a-In–Ga–Zn–O with cation ratio In:Ga:Zn = 1:3:6, O atom (bonded to 2 Ga and 1 Zn; 3.14 Å from the defect) at an O vacancy (charge 0; the missing O was bonded to 2 Ga and 1 Zn; nearest metals Ga at 1.5 Å, Ga at 1.6 Å, Zn at 2.4 Å, Ga at 3.3 Å and Zn at 3.5 Å) / r2SCAN meta-GGA (remark: not checked against measurements; a learned potential made the glass; with the core hole its sign may differ) / O 1s XPS binding energy shift (initial-state approximation) referenced to the mean of all O sites in the defect-free film -0.33 eV / O 1s binding energy shift in the initial-state approximation, relative to the same atom without the defect -0.26 eV